{"formula": "ScTaGe", "sg": "P4/nmm", "xc": "r²SCAN", "mean interband ε2 from 800 to 2500 nm": 22}
{"formula": "FeCo5Ga4", "sg": "P4/mmm", "xc": "r²SCAN", "mean interband ε2 from 800 to 2500 nm": 23}
{"formula": "HfCuIn2", "sg": "P4/mmm", "xc": "r²SCAN", "mean interband ε2 from 800 to 2500 nm": 18}
{"formula": "InTiS₂", "sg": "C2/m", "xc": "r²SCAN", "mean interband ε2 from 800 to 2500 nm": 17}
{"formula": "Y₄GaGe₃", "sg": "Pmm2", "xc": "r²SCAN", "mean interband ε2 from 800 to 2500 nm": 18}
{"formula": "Y₂Rh₂Ir₃B₄", "sg": "Fmmm", "xc": "r²SCAN", "mean interband ε2 from 800 to 2500 nm": 23}
{"formula": "SrPd₂Sb", "sg": "Pnma", "xc": "r²SCAN", "mean interband ε2 from 800 to 2500 nm": 15}
{"formula": "Zr5In2C3", "sg": "R-3m", "xc": "r²SCAN", "mean interband ε2 from 800 to 2500 nm": 22}
{"formula": "Ti₄Mn₃Rh", "sg": "Pmmm", "xc": "r²SCAN", "mean interband ε2 from 800 to 2500 nm": 39}
{"formula": "Rh2IrO6", "sg": "Pnnm", "xc": "r²SCAN", "mean interband ε2 from 800 to 2500 nm": 15}
{"formula": "Sc₃Hf₅As₈", "sg": "R3̄m", "xc": "r²SCAN", "mean interband ε2 from 800 to 2500 nm": 9.3}
{"formula": "LaMo2Ge2C", "sg": "P4/mmm", "xc": "r²SCAN", "mean interband ε2 from 800 to 2500 nm": 25}
{"formula": "Nb₂Co", "sg": "I4/mcm", "xc": "r²SCAN", "mean interband ε2 from 800 to 2500 nm": 64}
{"formula": "Ca2Ru2C3", "sg": "P21/c", "xc": "r²SCAN", "mean interband ε2 from 800 to 2500 nm": 17}
{"formula": "LaAuGe", "sg": "P6̄m2", "xc": "r²SCAN", "mean interband ε2 from 800 to 2500 nm": 24}
{"formula": "Nb5Al2C3", "sg": "R-3m", "xc": "r²SCAN", "mean interband ε2 from 800 to 2500 nm": 28}
{"formula": "Zr₃RuRh₂", "sg": "P4/mmm", "xc": "r²SCAN", "mean interband ε2 from 800 to 2500 nm": 31}
{"formula": "Hf₂MoAl", "sg": "P4/mmm", "xc": "r²SCAN", "mean interband ε2 from 800 to 2500 nm": 24}
{"formula": "HfMnFe", "sg": "Imma", "xc": "r²SCAN", "mean interband ε2 from 800 to 2500 nm": 37}
{"formula": "RuCuAl₂", "sg": "Cmme", "xc": "r²SCAN", "mean interband ε2 from 800 to 2500 nm": 22}
{"formula": "ZrPt₂Zn", "sg": "Pmmn", "xc": "r²SCAN", "mean interband ε2 from 800 to 2500 nm": 27}
{"formula": "Ag₂AuSiS₄", "sg": "I4̄2m", "xc": "r²SCAN", "mean interband ε2 from 800 to 2500 nm": 6.8}
{"formula": "Y2IrGe2", "sg": "P4/mbm", "xc": "r²SCAN", "mean interband ε2 from 800 to 2500 nm": 17}
{"formula": "CaRu₂Si₂", "sg": "Fddd", "xc": "r²SCAN", "mean interband ε2 from 800 to 2500 nm": 21}
{"formula": "V3Mn4Al", "sg": "Pmmm", "xc": "r²SCAN", "mean interband ε2 from 800 to 2500 nm": 23}
{"formula": "Sc₃Ga₃Al₂", "sg": "Cmcm", "xc": "r²SCAN", "mean interband ε2 from 800 to 2500 nm": 39}
{"formula": "La3NiAl3Sn2", "sg": "P-62m", "xc": "r²SCAN", "mean interband ε2 from 800 to 2500 nm": 22}
{"formula": "Sr2AgAl3", "sg": "Cm", "xc": "r²SCAN", "mean interband ε2 from 800 to 2500 nm": 27}
{"formula": "Y₃PtIn₃Si₂", "sg": "P6̄2m", "xc": "r²SCAN", "mean interband ε2 from 800 to 2500 nm": 16}
{"formula": "Hf₅Ti₅Si₆", "sg": "Amm2", "xc": "r²SCAN", "mean interband ε2 from 800 to 2500 nm": 29}
{"formula": "Y₂Au₃Al₄Si", "sg": "P4̄m2", "xc": "r²SCAN", "mean interband ε2 from 800 to 2500 nm": 33}
{"formula": "Sc₄VRu₅", "sg": "P4/mmm", "xc": "r²SCAN", "mean interband ε2 from 800 to 2500 nm": 28}